Formula; Case; Functional; Remark; Breaking C-H bond distance at the TS [Å]; ν‡ (magnitude of the imaginary frequency, fixed slab) [cm^-1]; Total net Bader charge of the adsorbed species in the TS geometry [e]; ZPE correction to the forward barrier [eV]
cyclo[CCH(O)CH2CH2CCHCH2CH2]* → cyclo[CCH(O)CH2CH2CCHCH2CH]* + H* on Ru(0001); -; rev-vdW-DF2; -; 1.58; 893; -1.15; -0.13
reaction Mo((CH3)3CN)2(N(CH3)2)2* → Mo((CH3)3CN)2(CH3NCH2)(N(CH3)2)* + H* on Mo(110) precovered with 9.1 O per nm²; 1.75 nm² of surface per periodic cell; rev-vdW-DF2; "the barrier may be too high, as the path starts above the reactants' lowest state; the layer rearranges into a higher form than its reference, and a lower one may exist"; 1.41; 719; -1.15; -0.14
the reaction HCN* → CN* + H* on Rh(111); -; rev-vdW-DF2; -; 1.44; 734; -0.49; -0.15
the reaction CH2C* → CHC* + H* on Ir(211); -; rev-vdW-DF2; -; 1.44; 715; -0.46; -0.14